First-principles data

According to HSE06, Ba substituting for Cs (site 2 of 2) in Cs3As2Cl9 in P-3m1 (1 in 6) has a calculated maximum gap around the Fermi energy of 1.875 eV, a calculated E_LUMO − E_HOMO of 1.875 eV, a total magnetic moment per cell of 1 μB and a largest local magnetic moment (spin contribution) of 0.412 μB. At the BLYP level, hexagonal Na3P shows a calculated maximum gap around the Fermi energy of 0.482 eV and a calculated E_LUMO − E_HOMO of 0.482 eV. According to HSE06, the point defect Bi_{Te} in Ag2ZnSnS3Te in P1 (1 out of 5) (remark: doubtful) has a calculated maximum gap around the Fermi energy of 0.608 eV. According to r2SCAN+D3(BJ)-ATM, Re substituting for Ta in wolframite-type ScTaO4 in P2/c (1 in 4) has a calculated maximum gap around the Fermi energy of 2.088 eV and a calculated E_LUMO − E_HOMO of 0.564 eV. According to HSE06, the point defect Cl_{S} in BaLa2S4 in I-42d (1 out of 16) has a calculated maximum gap around the Fermi energy of 2.988 eV and a calculated E_LUMO − E_HOMO of 0.000 eV. At the HSE06 level, In substituting for Mn (8-fold site) in La3Mn2Sb3O14 in R-3m (1 in 4) (remark: doubtful: the moment doesn't fit the electron count, so bands are partly filled on this k-mesh) shows a calculated maximum gap around the Fermi energy of 1.627 eV, a calculated E_LUMO − E_HOMO of 0.000 eV, a total magnetic moment per cell of 15.5 μB and a largest local magnetic moment (spin contribution) of 4.588 μB. At the HSE06 level, the point defect V_{Sr}⁰ in Sr3Ga3Ge2TaO14 in P321 (46-atom simulation cell) shows a calculated maximum gap around the Fermi energy of 3.804 eV, a calculated E_LUMO − E_HOMO of 1.138 eV, a total magnetic moment per cell of 2 μB and a largest local magnetic moment (spin contribution) of 0.491 μB. At the r2SCANh level, FrAgGeF6 in P312 shows a calculated maximum gap around the Fermi energy of 4.397 eV and a calculated E_LUMO − E_HOMO of 4.397 eV. At the DD-RSH-CAM level, the point defect Bi_{Sb} in CdAlSbSe in R3m (1 out of 16) shows a calculated maximum gap around the Fermi energy of 1.320 eV and a calculated E_LUMO − E_HOMO of 1.320 eV. According to HSE06, P substituting for As in CsZnAs in C2/m (1 in 12) has a calculated maximum gap around the Fermi energy of 1.693 eV and a calculated E_LUMO − E_HOMO of 1.693 eV. At the HISS level, ordered Cd0.2Hg0.4Zn0.4Te in Cm shows a calculated maximum gap around the Fermi energy of 1.288 eV and a calculated E_LUMO − E_HOMO of 1.288 eV. At the PBE0 level, a neutral N vacancy (2-fold site) in RbLaSiC4N8 in I-4 (30-atom cell) shows a calculated maximum gap around the Fermi energy of 3.187 eV, a calculated E_LUMO − E_HOMO of 2.287 eV, a total magnetic moment per cell of 1 μB and a largest local magnetic moment (spin contribution) of 0.200 μB. According to HSE06, Ag4Hg2Ge2PS7 in Imm2 (closely spaced dopants) (remark: doubtful) has a calculated maximum gap around the Fermi energy of 0.469 eV. According to HSEsol, the point defect V_{Te}⁰ (next to 4 Ge and 2 Sn) in ordered Sn0.25Ge0.75Se0.25Te0.75 in Cm (48-atom simulation cell) (remark: doubtful) has a calculated maximum gap around the Fermi energy of 0.241 eV and a calculated E_LUMO − E_HOMO of 0.241 eV. At the HSE06 level, N substituting for O (2-fold site) in BaVO3Cl in Pnma (1 in 24) shows a calculated maximum gap around the Fermi energy of 1.974 eV, a calculated E_LUMO − E_HOMO of 1.974 eV, a total magnetic moment per cell of 1 μB and a largest local magnetic moment (spin contribution) of 0.568 μB. According to HSE06, Sr2OI2 in Ibam has a calculated maximum gap around the Fermi energy of 4.431 eV and a calculated E_LUMO − E_HOMO of 4.431 eV.